{"compound": "gallium zinc oxide (amorphous, 5 Ga per 1 Zn)", "system": "Ga atom (bonded to 5 O at 1.88 to 1.95 Å), no defects, quench #2", "method": "r2SCAN", "remark": "such values missed their lab check; a learned potential made the glass", "gallium-71 quadrupolar coupling C_Q [MHz]": 17.5, "electric-field-gradient (EFG) asymmetry η": 0.19}
{"compound": "cerium-doped Hf₀.₅Zr₀.₅O₂ in the polar Pca2_1 phase, Ce on 6.25% of cation sites", "system": "(111) thin film under +2% epitaxial strain, equal biaxial, one Hf₁₅Zr₁₅Ce₂O₆₄ SQS supercell, single-domain, Cartesian 1 along the longest lattice vector of the polar cell, 3 along +P with fluorite as the zero of polarization", "method": "r2SCAN", "remark": "not checked against measurements", "e33 [C/m²]": -1.52, "e31 [C/m²]": -2.99, "e32 [C/m²]": -1.99, "e15 [C/m²]": -0.48, "e24 [C/m²]": 0.66}
{"compound": "ion-pair production in the gas phase (e + ReO₃H → H⁺ + ReO₃⁻ + e)", "method": "ωB97M-V//ωB97X-D3(BJ)", "remark": "not checked against measurements", "thermodynamic threshold (T = 0 K) [eV]": 13.28}
{"compound": "Y-O bond breaking by F⁻(aq) in Y₂O₃ modeled as an Y(OH)₂(H₂O)-OY(OH)₂(H₂O) cluster", "system": "1 M etchant, 3 more waters treated explicitly, bond from the metal to the incoming group forms first", "method": "ωB97M-V/SMD//B3LYP-D4", "remark": "this method missed its lab check; the metal has fewer neighbors than in many solids, so may react far more easily than its film; the metal may hold too few waters; ωB97M-V's barriers on metals are below measured ones; forms with a further bridge, which can be much lower, were left out", "activation free energy at 25 °C (largest rise from the reactants or any earlier minimum) [kJ mol⁻¹]": 69.5, "log10 of the reaction rate per bond in 1/s from the Eyring equation at 25 °C with 1 M etchant": 0.6}